At the r2SCAN level, lanthanum nickel nitride (La$_{2}$NiN) in No. 63 shows a magnitude of C$_{Q}$(N) of 0.491 MHz and a position of the highest-frequency peak in the nitrogen NQR spectrum of 0.381 MHz.

At the r2SCAN level, TiNbMnRh intermetallic in No. 99 shows a magnitude of C$_{Q}$(Nb) of 10.8 MHz, a position of the highest-frequency peak in the niobium NQR spectrum of 1.80 MHz, a main component V$_{zz}$ of the EFG tensor at Mn of 0.22 ×10²¹ V/m², an EFG asymmetry parameter η at the Mn site of 0.00, a magnitude of C$_{Q}$(Mn) of 1.76 MHz and a position of the highest-frequency peak in the manganese NQR spectrum of 0.529 MHz.

At the r2SCAN level, ZrTi$_{2}$Fe$_{9}$ intermetallic in No. 166 shows a magnitude of C$_{Q}$(Ti) of 1.64 MHz and a position of the highest-frequency peak in the titanium NQR spectrum of 0.351 MHz.

According to r2SCAN, NbNi$_{5}$Cu$_{2}$ intermetallic in No. 139 has a magnitude of C$_{Q}$(Cu) of 1.01 MHz and a position of the highest-frequency peak in the copper NQR spectrum of 0.504 MHz.

At the r2SCAN+U level, cesium vanadium fluoride (CsVF$_{5}$) in No. 15 shows a magnitude of C$_{Q}$(V) of 13.6 MHz and a position of the highest-frequency peak in the vanadium NQR spectrum of 2.92 MHz.

At the r2SCAN level, La2PdZn3Al4 in P-4m2 shows a magnitude of C$_{Q}$(Pd) of 51.7 MHz and a position of the highest-frequency peak in the palladium NQR spectrum of 15.5 MHz.

According to r2SCAN+U, Ca$_{2}$CoSbO$_{6}$ in No. 11 has a magnitude of C$_{Q}$(Sb) of 143 MHz and a position of the highest-frequency peak in the antimony NQR spectrum of 42.5 MHz.

At the r2SCAN+rVV10 level, C$_{10}$H$_{12}$Br$_{4}$Cl$_{2}$CuN$_{2}$O in No. 2 shows a magnitude of C$_{Q}$(O) of 8.79 MHz and a position of the highest-frequency peak in the oxygen NQR spectrum of 2.40 MHz.

At the r2SCAN+rVV10 level, cesium copper manganese selenide (Cs$_{2}$CuMnSe$_{4}$) in No. 70 shows a magnitude of C$_{Q}$(Cu) of 1.19 MHz, a position of the highest-frequency peak in the copper NQR spectrum of 0.597 MHz, a main component V$_{zz}$ of the EFG tensor at Mn of -0.24 ×10²¹ V/m², an EFG asymmetry parameter η at the Mn site of 0.34, a magnitude of C$_{Q}$(Mn) of 1.92 MHz and a position of the highest-frequency peak in the manganese NQR spectrum of 0.563 MHz.

At the r2SCAN+U level, barium dysprosium cobalt oxide (BaDy$_{2}$CoO$_{5}$) in No. 62 shows a magnitude of C$_{Q}$(Co) of 97.5 MHz and a position of the highest-frequency peak in the cobalt NQR spectrum of 20.2 MHz.

According to r2SCAN, YIrPO in No. 129 has a magnitude of C$_{Q}$(O) of 0.664 MHz and a position of the highest-frequency peak in the oxygen NQR spectrum of 0.199 MHz.

According to r2SCAN, shandite-type Co$_{3}$Sn$_{2}$S$_{2}$ has a magnitude of C$_{Q}$(S) of 5.90 MHz and a position of the highest-frequency peak in the sulfur NQR spectrum of 2.95 MHz.

According to r2SCAN, CaMg4Cu in Pmma has a magnitude of C$_{Q}$(Cu) of 5.23 MHz and a position of the highest-frequency peak in the copper NQR spectrum of 2.83 MHz.

According to r2SCAN, RuCuAl$_{2}$ intermetallic in No. 123 has a magnitude of C$_{Q}$(Cu) of 19.2 MHz, a position of the highest-frequency peak in the copper NQR spectrum of 9.62 MHz, a main component V$_{zz}$ of the EFG tensor at Al of -2.09 ×10²¹ V/m², an EFG asymmetry parameter η at the Al site of 0.84, a magnitude of C$_{Q}$(Al) of 7.40 MHz and a position of the highest-frequency peak in the aluminum NQR spectrum of 2.01 MHz.

According to r2SCAN, SrZrPd6 in P4/mmm has a magnitude of C$_{Q}$(Zr) of 1.33 MHz and a position of the highest-frequency peak in the zirconium NQR spectrum of 0.399 MHz.

According to r2SCAN, Sc$_{3}$Mg$_{2}$Zn$_{2}$ intermetallic in No. 12 has a magnitude of C$_{Q}$(Zn) of 5.84 MHz and a position of the highest-frequency peak in the zinc NQR spectrum of 1.73 MHz.

According to r2SCAN, cesium potassium rhenium oxide (Cs$_{4}$KReO$_{6}$) in No. 12 has a magnitude of C$_{Q}$(Re) of 132 MHz and a position of the highest-frequency peak in the rhenium NQR spectrum of 38.9 MHz.

According to r2SCAN+rVV10, C$_{16}$H$_{8}$Cl$_{2}$Cu$_{2}$N$_{4}$O$_{2}$ in No. 2 has a magnitude of C$_{Q}$(O) of 10.3 MHz, a position of the highest-frequency peak in the oxygen NQR spectrum of 3.10 MHz, a main component V$_{zz}$ of the EFG tensor at Cl of 7.29 ×10²¹ V/m², an EFG asymmetry parameter η at the Cl site of 0.98, a magnitude of C$_{Q}$(Cl) of 14.4 MHz and a position of the highest-frequency peak in the chlorine NQR spectrum of 8.27 MHz.

According to r2SCAN+rVV10, CsGeI$_{2}$Br in No. 8 has a magnitude of C$_{Q}$(Ge) of 10.2 MHz, a position of the highest-frequency peak in the germanium NQR spectrum of 1.70 MHz, a main component V$_{zz}$ of the EFG tensor at I of 44.3 ×10²¹ V/m², an EFG asymmetry parameter η at the I site of 0.03, a magnitude of C$_{Q}$(I) of 737 MHz and a position of the highest-frequency peak in the iodine NQR spectrum of 221 MHz.

At the r2SCAN+rVV10 level, CaGa$_{2}$Bi$_{2}$ intermetallic in No. 166 shows a magnitude of C$_{Q}$(Ga) of 24.9 MHz, a position of the highest-frequency peak in the gallium NQR spectrum of 12.4 MHz, a main component V$_{zz}$ of the EFG tensor at Bi of -25.0 ×10²¹ V/m², an EFG asymmetry parameter η at the Bi site of 0.00, a magnitude of C$_{Q}$(Bi) of 255 MHz and a position of the highest-frequency peak in the bismuth NQR spectrum of 42.6 MHz.

At the r2SCAN+rVV10 level, Cs$_{3}$BaGe$_{2}$Br$_{9}$ in No. 164 shows a magnitude of C$_{Q}$(Ge) of 0.448 MHz and a position of the highest-frequency peak in the germanium NQR spectrum of 0.075 MHz.

At the r2SCAN+rVV10 level, BaLa2Te3 in Immm shows a magnitude of C$_{Q}$(La) of 16.4 MHz and a position of the highest-frequency peak in the lanthanum NQR spectrum of 3.50 MHz.

According to r2SCAN, PdPtZn$_{2}$ intermetallic in No. 123 has a magnitude of C$_{Q}$(Zn) of 7.22 MHz and a position of the highest-frequency peak in the zinc NQR spectrum of 1.98 MHz.

According to r2SCAN+rVV10, rubidium potassium mercury bromide (RbKHgBr$_{4}$) in No. 11 has a magnitude of C$_{Q}$(K) of 1.23 MHz and a position of the highest-frequency peak in the potassium NQR spectrum of 0.674 MHz.